## a-TiO₂ with an OH site density of 4.1 sites/nm², reaction C4H12NSi* + H2 → C4H13NSi + H* at a full inhibitor layer of bis(dimethylamino)dimethylsilane (bound by SiMe2(NMe2)2 + H* → SiC4H12N* + C2H7N; 2.0 per nm²), 1.46 nm² supercell, gas pressure 10 Pa
transition-state theory on optB88-vdW//r2SCAN+rVV10 results
remark: r2SCAN+rVV10 missed its lab check on layers' densities and losses; one patch of a glass that a learned potential made; the loss may only thin the layer; the saddle covers only part of the step; with estimated vibrations
log10 of the net rate per site in s⁻¹, ignoring competing reactions (150 °C): -23.4
log10 of the net rate per site in s⁻¹, ignoring competing reactions (250 °C): -18.5
log10 of the net rate per site in s⁻¹, ignoring competing reactions (350 °C): -15.3
log10 of the net rate per site in s⁻¹, ignoring competing reactions (450 °C): -12.9

## clean monoclinic HfO₂(001), ordered monolayer of the phosphonic acid C10H6F17O3P (R-PO(OH)2 → RPO3H* + H*, R = 1H,1H,2H,2H-perfluorodecyl, H* on a surface anion), 1-molecule cell, 1.9 molecules/nm²
optB88-vdW on rev-vdW-DF2 geometries results
remark: not checked against measurements; protons moved, so the layer isn't quite the equation's product; includes a rearrangement of the surface; the reference surface relaxed to a lower form
reaction energy per molecule (from the uncoated surface and the gas, negative if favourable): -5.37 eV

## alpha-quartz SiO₂, Sb at the Si position, net magnetization 0 μB (q = +1), 1 μB (q = 0)
HISS + one-dimensional multiphonon theory with HSE06 coupling results
remark: one vibration describes it poorly; depends on where the coupling is taken; such values missed their lab check badly, and real capture can be far faster
direct multiphonon capture cross-section at 300 K (hole capture at charge 0): 1.8e-22 cm²

## initially bare CoSi2(111), ending in a Si-Co-Si trilayer, after adsorbing 3.6 F per nm², removal of one surface atom as CoF3(g), surface area of 1.10 nm² per cell
rev-vdW-DF2//r2SCAN+rVV10 results
remark: not checked against measurements; an upper bound
removal energy (at the easiest site found, with any ligands taken from the surface): 7.34 eV

## TaF₅* → TaF₄* + F* on the Si-terminated TaSi₂(101̄2) surface
optB88-vdW//rev-vdW-DF2 results
remark: this method puts whole depositions too far uphill
reaction energy (each species adsorbed separately): -0.33 eV

## amorphous InGaZnO4 (cooled at 3 K/ps), O atom (bonded to 1 In and 2 Ga; 1.77 Å from the defect) at interstitial H (charge +1; as a hydroxyl; nearest metals Zn at 2.3 Å, Ga at 2.4 Å, In at 2.5 Å, In at 2.8 Å and Zn at 3.0 Å)
r2SCAN results
remark: such values missed their lab check; a learned potential made the glass; includes a lasting rearrangement of the glass
quadrupole coupling C_Q of ¹⁷O: 4.82 MHz
field-gradient asymmetry η: 0.37

## CH₂_ad → CH_ad + H_ad on PtSi (011) (Si-terminated, axes b < a < c)
rev-vdW-DF2 results
remark: not checked against measurements; the surface itself rearranges
reaction energy (each species adsorbed separately): 0.46 eV

## zinc blende GaN with Zr on 12.5% of the cation sites and compensating vacancies on 4.17% of the cation sites, stress-free, one quasi-random Ga40Zr6N48 cell
r2SCAN+rVV10 results
effective coordination number of Zr: 3.9
mean bond length of Zr: 2.082 Å
effective coordination number of Ga: 4.0
mean bond length of Ga: 1.948 Å
effective coordination number of N: 3.7
mean bond length of N: 1.959 Å

## Li + Hf system (two neutral atoms in free space), lowest-lying state found, measured from the free-atom dissociation limit
scalar-relativistic PBE0 results
remark: not checked against measurements; lacks spin-orbit coupling, which matters here
interaction energy (1.3 Å apart): 9.009 eV
interaction energy (1.4 Å apart): 6.175 eV
interaction energy (1.5 Å apart): 4.345 eV
interaction energy (1.6 Å apart): 3.125 eV
interaction energy (1.8 Å apart): 1.664 eV
interaction energy (2 Å apart): 0.591 eV

## gas-phase ion-pair formation e⁻ + IrCp(CO)(PMe3) → IrCp(PMe3)⁻ + CO⁺ + e⁻
PBE0-D3(BJ)//ωB97X-D3(BJ) results
remark: not checked against measurements
thermochemical threshold energy at 0 K: 16.64 eV

## amorphous In-Ga-Zn oxide (In:Ga:Zn = 1:3:6), Ga atom (neighbours O at 1.85, 1.91 and 1.92 Å; nearest metal Ga at 3.11 Å; 1.71 Å from the defect) with the most spin in its sphere at an O vacancy (charge +1; the missing O was bonded to 1 In, 2 Ga and 1 Zn; nearest metals Ga at 1.7 Å, Zn at 2.2 Å, In at 2.6 Å, Ga at 2.8 Å and Ga at 3.1 Å)
LAK on r2SCAN geometries results
remark: a learned potential made the glass; this form is never the stable one in HSE06
net s spin on the atom (in its PAW sphere): 0.120 electrons
net p spin on the atom (in its PAW sphere): 0.091 electrons
net d spin on the atom (in its PAW sphere): 0.004 electrons

## an O vacancy near the interface of amorphous HfO2 on amorphous Al2O3, 5.5 Å into the amorphous HfO2 from interface 1, total charge 0, reaction: the O vacancy + H2 → 2 H on its cations
HISS results
remark: one path at one site in one model; may include a change elsewhere in the stack; not checked against measurements
energy of the final state relative to the neutral site alone and H2 in the gas: -1.47 eV

## Al(N(CH3)2)(Me-amd) adsorbed on Al/Co-terminated CoAl(110), Me-amd: N,N'-dimethylacetamidinate
rev-vdW-DF2 results
net Bader charge on the adsorbate: 0.45 e
work function change on adsorption (one adsorbate per 1.6 nm²): -1.08 eV
highest harmonic wavenumber of the adsorbate: 3055 cm-1

## N3≡Ga• dangling bond near the SiO₂/GaN polar-face interfaces, 0.7 Å into the GaN from interface 1, the Ga face, (0001), of GaN against SiO2, total charge 0, reaction: Ga• + H2 → Ga-H + H
LC-ωPBE results
remark: one path at one site in one model; the released atom ends up bonded, not free; more than one step, with one saddle converged; the reactants have a lower arrangement; not checked against measurements
forward barrier: 0.62 eV

## VSi₂ (No. 180), Si self-interstitial, in an interstitial hole (non-split), lowest formation energy among the sites found
r2SCAN + dilute-defect thermodynamics results
remark: not checked against measurements
effective (Arrhenius) formation energy at 300 °C (stoichiometric crystal): 4.56 eV
effective (Arrhenius) formation energy at 300 °C (0.2 at.% excess Si): 3.52 eV
effective (Arrhenius) formation energy at 300 °C (0.2 at.% excess V): 5.25 eV

## the aqueous half-reaction [Mn(OH)3(H2O)3] + e⁻ ⇌ [Mn(OH)3(H2O)]⁻ + 2 H2O
LC-ωPBE-D3(BJ)/SMD//B3LYP-D4 with no outer waters and a literature proton hydration energy results
remark: the same calculation in ωB97M-V/SMD missed its lab check; the method's mean absolute error on like measurements is 0.44 V
standard reduction potential vs SHE: -0.08 V